Crystal; Space group; Method; Electron effective mass [m₀]
BiTlTeSe; R3m; r2SCAN+rVV10; 0.15
WLi2SiN4; I-4; r2SCAN meta-GGA; 0.96
AlKRb2As2; Ibam; r2SCAN+rVV10; 0.19
SnNpNa2S4; P2/m; r2SCAN meta-GGA; 6.60
NaAg3S2; Fd-3m; r2SCAN meta-GGA; 0.29
Rb2Ag2ThS4; C2/m; r2SCAN+rVV10; 0.78
C12H14Cl2N2OS; P-1; r2SCAN+rVV10; 15.00
AcCaLiSe3; P21/m; r2SCAN+rVV10; 0.51